Calculated properties

## θ-Al₂O₃ (C2/m), Al vacancy defect (Vac(Al)), 4-fold O-coordinated Al site, mean distance 1.77 Å, total magnetic moment 2 μB for q = +1 and 3 μB for q = 0
DD-r2SCAN results
remark: the spin is unsure; such values missed their lab check
relaxation energy in charge state +1, from the equilibrium geometry of charge state 0: 1.62 eV

## monoclinic HfO₂ (P2₁/c), S–vacancy defect pair (S(O)–Vac(O)), on O bonded to 3 Hf at 2.08 Å on average and O bonded to 3 Hf at 2.08 Å on average, magnetization 1 μB per cell at charge +1 and 0 μB per cell at charge 0, not the lowest-energy form at charge 0
HISS results
remark: such values missed their lab check
relaxation energy in charge state +1, from the equilibrium geometry of charge state 0: 1.01 eV
S (q = +1, from the q = 0 geometry): 35
energy of the effective phonon mode at charge +1, 1D configuration coordinate for the +1/0 transition: 23 meV
relaxation energy in charge state 0, from the equilibrium geometry of charge state +1: 0.93 eV
S (q = 0, from the q = +1 geometry): 33
energy of the effective phonon mode at charge 0, 1D configuration coordinate for the +1/0 transition: 22 meV